rutile vanadium dioxide (space group P4₂/mnm, no. 136), Bi_V defect, 1 in 8 by r2SCAN → D(E) averaged from about 0.4 eV below to about 0.4 eV above EF 0.357 states/eV per atom, spin polarisation of the electronic states near the Fermi level 94.08 %, total magnetization of the cell 6.002 μB, largest atomic spin magnetic moment 0.888 μB
monoclinic AlAs₃Ga₅N₃ (space group Pm, no. 6) by PBEsol → formation energy per atom -0.2 eV per atom
cubic Co₄MoTa (space group F-43m, no. 216), vanadium at the tantalum position, 1 in 4 by PBEsol → D(E) averaged from about 0.4 eV below to about 0.4 eV above EF 1.601 states/eV per atom, spin polarisation of the electronic states near the Fermi level -3.53 %, total magnetization of the cell 2.424 μB, largest atomic spin magnetic moment 0.231 μB
tetragonal Al₆HfZr (space group I4mm, no. 107), (100)-oriented surface, 4.0 Å film by PBEsol → D(E) averaged from about 0.2 eV below to about 0.2 eV above EF 0.650 states/eV per atom